Calculated properties

Crystal & System & Functional & Average nearest-neighbor distance [angstrom] & Height difference Δz between the highest and lowest atoms [angstrom] & Shortest Sb nearest-neighbour distance [angstrom] & d$_{max}$ from Sb to its first coordination shell [angstrom] & in-plane transverse strain [%] \\
\hline
SnBiSbTe4 & sheet, +3% uniaxial strain in its plane, at right angles to a shortest lattice vector & PBE & 3.108 & 11.10 & 3.025 & 3.240 & -0.644 \\